Crystal & Space group & System & Theory & Defect formation enthalpy ΔH_f [eV] \\
\hline
CaPd4Al6 & P-6m2 & neutral Al vacancy (12-fold site), 33-atom cell, from the pure elements & DFT-r2SCAN & 1.91 \\